- tetragonal ScVGa4 (space group I-4m2): r²SCAN shear modulus 63 GPa, Young's modulus 153 GPa
- hexagonal HoNi4In (space group P63mc): r²SCAN shear modulus 60 GPa, Young's modulus 159 GPa